Calculated properties

1. Ga₂SrS₄ in Cccm, neutral missing S atom (v_{S}), site 8l at 0.23 0.91 0, S-rich: DFT-r2SCAN unrelaxed E_form 3.64 eV, change in net magnetic moment 0.0 μB
2. thortveitite-type In₂Si₂O₇, neutral missing O atom (v_{O}), site 8j at 0.23 0.16 0.22, O-rich: DFT-r2SCAN unrelaxed E_form 5.84 eV, change in net magnetic moment 0.0 μB
3. CoTiAs in Pnma, neutral missing Co atom (v_{Co}), Co-rich: DFT-r2SCAN unrelaxed E_form 0.75 eV, change in net magnetic moment 0.0 μB
4. Zr₂Se in Pnnm, neutral missing Se atom (v_{Se}), site 4g at 0.18 0.85 0, Se-rich: DFT-r2SCAN unrelaxed E_form 4.65 eV, change in net magnetic moment 0.0 μB
5. Ti₇Ga₂O₆ in C2/m, neutral missing Ga atom (v_{Ga}), Ga-rich: DFT-r2SCAN unrelaxed E_form 2.95 eV
6. Ru₂Pr₂O₇ in Fd-3m, neutral missing Pr atom (v_{Pr}), Pr-rich: DFT-r2SCAN unrelaxed E_form 10.34 eV, change in total magnetic moment excluding 4f moments 1 μB
7. K₃BS₃ in P2₁/c, neutral missing S atom (v_{S}), site 4e at 0.35 0.19 0.9, S-rich: r2SCAN+rVV10 unrelaxed E_form 4.36 eV, change in net magnetic moment 0.0 μB
8. ZnMgCaF₆ in P-31c, neutral missing F atom (v_{F}), F-rich: DFT-r2SCAN unrelaxed E_form 6.58 eV, change in net magnetic moment 1 μB